scheelite-type strontium molybdate [I4₁/a] by G0W0@r²SCAN, before the exciton → theoretical QP gap Eg (G₀W₀, no e–h interaction) 6.22 eV